Simulation summary

Q: What does r²SCAN+rVV10 give for tetragonal TlSe (#140)?
A: The incompressibility is 31 GPa.
In the lab, it shows a bulk modulus of 26.8 GPa (TlSe type (TlSe I), polycrystal, 298 K, high-pressure X-ray diffraction).